DFT results

Crystal & Space group & Functional & Formation energy from the elements [eV/atom] \\
\hline
Cu3GaO6 & P2/m & DFT-r2SCAN & -0.9 \\
In$_{3}$N & P6$_{3}$/mcm & DFT-r2SCAN & 0.2 \\
Cu$_{2}$Ge$_{2}$MoTe$_{5}$ & P$\bar{1}$ & r²SCAN+rVV10 & -0.1 \\
Ni$_{2}$NbHf & Pmmn & DFT-r2SCAN & -0.3 \\
BiGa$_{4}$As$_{3}$ & P$\bar{4}$3m & r²SCAN+rVV10 & -0.3 \\
Ti2RuSi & I4/mcm & DFT-r2SCAN & -0.6 \\
WCu$_{3}$Se$_{5}$ & C2 & r²SCAN+rVV10 & -0.2 \\
SnAg$_{3}$K$_{4}$F$_{14}$ & R$\bar{3}$m & DFT-r2SCAN & -2.3 \\
OsSb$_{2}$O$_{7}$ & P$\bar{1}$ & r²SCAN+rVV10 & -1.3 \\
Th2HfZr3Se6S6 & P1 & rev-vdW-DF2 & -1.6 \\
Sc$_{2}$Cd$_{2}$Ba$_{3}$As$_{2}$O$_{5}$ & I4/mmm & DFT-r2SCAN & -2.5 \\
ZnPdNa & Pnma & DFT-r2SCAN & -0.2 \\
BeB$_{2}$C$_{2}$ & Pm & DFT-r2SCAN & -0.1 \\
VTe & P63/mmc & r²SCAN+rVV10 & -0.6 \\
C$_{3}$Sb$_{4}$ & P$\bar{3}$m1 & r²SCAN+rVV10 & 0.0 \\
Zn2Sb2S5 & P63/mmc & r²SCAN+rVV10 & -0.5 \\
In$_{2}$GeTe$_{4}$ & P$\bar{3}$m1 & r²SCAN+rVV10 & -0.3 \\
WBi$_{3}$O$_{7}$ & P1 & r²SCAN+U & -1.6 \\
Sc$_{2}$FeCuO$_{5}$ & P$\bar{6}$m2 & r²SCANh & -2.7 \\
W$_{2}$InN$_{5}$ & Pbam & DFT-r2SCAN & -0.3 \\
Fe$_{2}$Ho$_{2}$Ge$_{2}$C & C2/m & DFT-r2SCAN & -0.6 \\
SnFeSe$_{2}$O$_{6}$ & P$\bar{1}$ & r²SCAN+U+rVV10 & -1.3 \\
Cs$_{4}$CNI$_{3}$ & R3m & DFT-r2SCAN & -1.3 \\
La4AsO2 & Pnma & r²SCAN+rVV10 & -2.2 \\
BiSn & P$\bar{3}$m1 & r²SCAN+rVV10 & 0.1 \\
Ir$_{2}$Au$_{2}$Te$_{5}$ & P2$_{1}$/m & r²SCAN+rVV10 & -0.2 \\
WP2Se7 & P1 & r²SCAN+rVV10 & -0.2 \\
WRh$_{2}$O$_{6}$ & Pnma & r²SCANh & -1.5 \\
Ti$_{7}$Rb$_{6}$Te$_{14}$ & R$\bar{3}$ & DFT-r2SCAN & -1.0 \\
Li8Sr4Fe4Al4As11P & Cmm2 & DFT-r2SCAN & -0.8 \\
GaIn$_{3}$Fe$_{3}$MnO$_{12}$ & Cmcm & r²SCAN+U & -1.9 \\
TaTiF$_{7}$ & Cm & r²SCAN+U+rVV10 & -3.4 \\